DFT results

Sn3Pt2NiLa3 (P-62m); DFT (r2SCAN); absorption of a small sphere in water (400 to 700 nm) 13 μm²/μm³; absorption of a small sphere in water (700 to 1350 nm) 4.6 μm²/μm³
Pt8La3Ca (R3m); DFT (r2SCAN); absorption of a small sphere in water (400 to 700 nm) 14 μm²/μm³; absorption of a small sphere in water (700 to 1350 nm) 4.5 μm²/μm³
Sn6Au2Ag (C2/m); DFT (r2SCAN); absorption of a small sphere in water (400 to 700 nm) 10 μm²/μm³; absorption of a small sphere in water (700 to 1350 nm) 2.8 μm²/μm³
Ga3IrMg3 (C2/m); DFT (r2SCAN); absorption of a small sphere in water (400 to 700 nm) 16 μm²/μm³; absorption of a small sphere in water (700 to 1350 nm) 4.0 μm²/μm³
Ga5InZn (P4/mmm); DFT (r2SCAN); absorption of a small sphere in water (400 to 700 nm) 3.3 μm²/μm³; absorption of a small sphere in water (700 to 1350 nm) 1.1 μm²/μm³
PbK8Te6 (I-42m); r²SCAN+rVV10; absorption of a small sphere in water (400 to 700 nm) 6.2 μm²/μm³; absorption of a small sphere in water (700 to 1350 nm) 13 μm²/μm³
PdIrSc2 (Fm-3m); DFT (r2SCAN); absorption of a small sphere in water (400 to 700 nm) 25 μm²/μm³; absorption of a small sphere in water (700 to 1350 nm) 5.0 μm²/μm³
Sn4Ni5Sr2 (C2/m); DFT (r2SCAN); absorption of a small sphere in water (400 to 700 nm) 24 μm²/μm³; absorption of a small sphere in water (700 to 1350 nm) 6.8 μm²/μm³
In2CuPd9 (P4/mmm); DFT (r2SCAN); absorption of a small sphere in water (400 to 700 nm) 19 μm²/μm³; absorption of a small sphere in water (700 to 1350 nm) 4.5 μm²/μm³
PtNbTa3 (P21/m); DFT (r2SCAN); absorption of a small sphere in water (400 to 700 nm) 13 μm²/μm³; absorption of a small sphere in water (700 to 1350 nm) 3.7 μm²/μm³
RhGa2Al (Cmcm); DFT (r2SCAN); absorption of a small sphere in water (400 to 700 nm) 10 μm²/μm³; absorption of a small sphere in water (700 to 1350 nm) 5.0 μm²/μm³
Tl2Po5 (C2/m); r²SCAN+rVV10; absorption of a small sphere in water (400 to 700 nm) 17 μm²/μm³; absorption of a small sphere in water (700 to 1350 nm) 3.8 μm²/μm³